Computed values

When V_O–H complex near the a-HfO2/a-InGaZn4O7 interface (0.1 Å into the amorphous InGaZn4O7 from interface 2) is calculated with r2SCAN (remark: one site in one model; one charge is only metastable; the glass itself may hold the carrier; the passivant doesn't stay bonded at the defect; includes a wider rearrangement of the stack; its depth differs with its charge; the same calculation in HSE06 missed its lab check), the thermodynamic charge-state transition energy (+3/+1) measured from the valence band top of amorphous InGaZn4O7 is 1.96 eV.

We ran r2SCAN on an O vacancy with added N near the interface of amorphous Al2O3 on amorphous InGaZn4O7 (0.2 Å into the amorphous InGaZn4O7 from interface 2) (remark: one site in one model; the glass itself may hold the carrier; the same calculation in HSE06 missed its lab check) and found that its thermodynamic charge-state transition energy (+2/0) measured from the valence band top of amorphous InGaZn4O7 is 0.76 eV.